Measurements on unstrained Mn3Ge (D0_22, I4/mmm) find a saturation moment per atom of 0.23 μB (298 K, composition Mn3.4Ge). DFT (PBEsol) predicts that Mn3Ge in Pm-3n (+1% uniaxial strain along [001]) has a magnetization M of 0.57 Bohr magnetons per atom. DFT-LDA predicts that ordered Mg0.5Zn0.5Se in P3m1 (remark: doubtful) has a lowest optical phonon frequency at Γ (imaginary shown as negative) of 46.29 cm⁻¹.